Computed values

amorphous HfO2 on amorphous SiO2, mean line of the regular O atoms inside the amorphous HfO2 in a stack | PBEsol on HSE06 geometries (remark: one small model of the interface) | spread (standard deviation) of initial-state 1s core-level shifts among oxygen atoms: 0.28 eV
the gas-phase ion-pair formation e⁻ + MoH4 → MoH3⁺ (rearranged) + H⁻ + e⁻ | B2GP-PLYP-D3(BJ)//ωB97X-D3(BJ) (remark: not checked against measurements) | thermochemical threshold E<sub>th</sub>(0 K): 9.34 eV
gaseous tetraethoxohafnium (Hf(OEt)4), Hf atom (bonded to 4 O), isolated molecule | HSE06 ΔSCF on r2SCAN+rVV10 geometries (remark: its lab check passed, but lacked some of these elements; less sure for a transition metal in a compound) | shift in Hf 4f7/2 core ionisation energy relative to hafnium attached to 4 Cl in HfCl<sub>4</sub> gas: -2.90 eV
gas-phase reaction ZnH(OH) → ZnH + OH | a collision-limit estimate on CCSD(T)//PBE0-D3(BJ) (remark: not checked against measurements) | log₁₀ of the upper-bound high-pressure-limit rate coefficient in s⁻¹ at 200 °C: -31.4 | log₁₀ of the upper-bound high-pressure-limit rate coefficient in s⁻¹ at 300 °C: -23.0 | log₁₀ of the upper-bound high-pressure-limit rate coefficient in s⁻¹ at 400 °C: -17.0